We ran r²SCAN+rVV10 on the noncentrosymmetric orthorhombic Pca2₁ polymorph of HfO₂ ((101) film at -3% in-plane biaxial strain, single-domain switching, polar and nonpolar (spacer) layers trading places) and found that its transition-state cell volume normalized per cation site is 33.22 Å3 and its theoretical VBM–CBM gap (at the transition state) is 5.14 eV.
We ran rev-vdW-DF2 on the reaction AlCl3* + RhCl3* → AlCl4* + RhCl2* on Al/Rh-terminated RhAl(110) (remark: this method missed its lab check; close to its periodic image, so may depend on the cell's size; an earlier saddle may be higher; further bonds break past the saddle) and found that its barrier height from the separately adsorbed reactants is 0.00 eV.
When an O atom (bonded to 2 Ga and 1 Zn; 3.20 Å from the defect) at interstitial H (charge -1; as a hydroxyl; nearest metals Ga at 2.5 Å, Ga at 2.6 Å, Ga at 2.6 Å, Ga at 2.7 Å and Ga at 2.8 Å) in amorphous ternary oxide containing gallium and zinc in a mole ratio of 5 to 1 is calculated with r2SCAN meta-GGA (remark: not checked against measurements; a learned potential made the glass; metals trap two of the electrons, and in HSE06 such forms are almost never as stable as charge +1; without the cell's charged background, about 0.2 eV higher per unit of positive charge; with the core hole its sign may differ), the O 1s BE shift (initial state only) vs. mean O BE of the defect-free film is 0.12 eV and the initial-state ΔBE(O 1s) vs. the same atom without the defect is 0.17 eV.
When the gas-phase dissociation SiMe3(dmp) → SiMe3 + dmp (dmp: 3-dimethylaminopropyl) is calculated with r²SCAN-D4//ωB97X-D3(BJ) (remark: not checked against measurements), the bond dissociation energy (BDE) at 0 K is 3.47 eV.
When one Kr atom in densified a-SiO₂ (one amorphous cell, at its Si9O9 ring bottleneck, nearest atom 2.16 Å from the center in the gas-free matrix, minimum penetrant–matrix distance Kr–O 2.62 Å) is calculated with rev-vdW-DF2 on r²SCAN+rVV10 geometries (remark: not checked against measurements; the glass is a bond-switching model), the activation energy for permeation, from the gas phase to the top of the easiest path through the glass is 3.12 eV and the diffusion activation energy E_D (maximum along the most favourable pathway through the glass, measured from the most stable site) is 2.77 eV.
When interstitial Rh in beta-Si3N4 (P63/m) (in its lowest form at each charge) is calculated with DD-r²SCAN (remark: not checked against measurements), the V_rel (q = +1, E_F = VBM) is 3.1 Å3 and the V_rel (q = +1, E_F = CBM) is 5.3 Å3.
When vacancy-containing Hf₀.₅Zr₀.₅O₂, antipolar o-phase (Pbca), 1.56% of O lattice sites unoccupied without compensation (epitaxially strained to the (001) plane of the polar phase at -2% biaxial strain, in its own lowest-energy orientation, single Hf₁₆Zr₁₆O₆₃ SQS) is calculated with HSE06 on r²SCAN+rVV10 geometries (remark: not checked against measurements), the ΔE_HOMO relative to the polar Pca2_1 film, aligned at the anions is -0.01 eV and the CBM position referenced to the CBM of the polar Pca21 film, using anion alignment is -0.09 eV.
We ran transition-state theory on optB88-vdW//r²SCAN+rVV10 (no better than guessing on published processes) on the initial uptake of tetrakis(dimethylamido)hafnium after the inhibitor aniline (100 Pa; a layer with a one-molecule gap in each cell wherever it stays) on W(110) (bare) versus SiOCH, represented by methylated amorphous SiO₂ with 2.8 Si–CH₃ and 1.4 OH per nm² (precursor partial pressure 10 Pa) (remark: r2SCAN+rVV10 missed its lab check on sticking probabilities; first steps on ideal surfaces, not a film's selectivity; one patch of a glass that a learned potential made; the slab may have a lower form; this approach missed its lab check on selectivity; uptake on SiOCH is rough; uptake on W(110) may be too high) and found that its log10 of the ratio of the uptake rate on W(110) to that on SiOCH at 150 °C is 0.0, its log10 of the ratio of the uptake rate on W(110) to that on SiOCH at 250 °C is 0.0 and its log10 of the ratio of the uptake rate on W(110) to that on SiOCH at 350 °C is 0.0.